DFT results

Calculations on a surface Ru atom (bonded to 9 Ru, and to Cl of the adsorbate; level with the adsorbate-free surface's top heavy atom; one of 2 alike) beside intact adsorbed SiMe2Cl2 on bare Ru(0001) (coverage 0.99 per nm²) with r2SCAN ΔSCF on r2SCAN+rVV10 geometries (remark: its lab check passed, but had no case like this; at best metastable, as a reacted form is lower) yield a BE(Ru 3d5/2) relative to the Fermi edge with single-line experimental calibration of 279.69 eV, a binding energy offset of the ruthenium 3d5/2 photoemission peak from the substrate's own peak of -0.31 eV, an initial-state contribution to the Ru 3d5/2 core-level shift relative to the substrate peak of -0.25 eV and a final-state (screening) contribution to the Ru 3d5/2 binding energy shift from the substrate line of -0.06 eV.